Computed values

DFT-r2SCAN predicts that AlCNW in P3m1, No. 156 has a density of states within about 0.2 eV of the Fermi energy of 0.228 states/eV per atom and a ⟨v$_{F}$⟩ of 4.105 10⁵ m/s. DFT-r2SCAN gives D022 Al$_{3}$Nb a density of states within about 0.2 eV of the Fermi energy of 0.114 states/eV per atom, a ħω_p (directional average) of 1.623 eV, a ħω_p,ab of 1.606 eV, a Drude plasma energy ħω_p along the c axis of 1.658 eV, a mean ρ$_{0}$ × λ over crystal directions of 78.30 10⁻¹⁶ Ω m² and a bulk resistivity × MFP, basal plane of 82.23 10⁻¹⁶ Ω m². DFT-PBE predicts that famatinite Cu$_{3}$S$_{4}$Sb (at a pressure of 12 GPa) has a density of states within about 0.2 eV of the Fermi energy of 0.148 states/eV per atom. DFT-PBE predicts that gamma-MoC in P-6m2 (+1.5% uniaxial strain along [11-20]) has a density of states within about 0.2 eV of the Fermi energy of 0.218 states/eV per atom, a ⟨v$_{F}$⟩ of 5.527 10⁵ m/s, a ħω_p (directional average) of 4.163 eV, a mean ρ$_{0}$ × λ over crystal directions of 16.54 10⁻¹⁶ Ω m², an E$_{strain}$ of 3.824 meV per atom and a σ$_{uniaxial}$ (tensile > 0) of 7.630 GPa.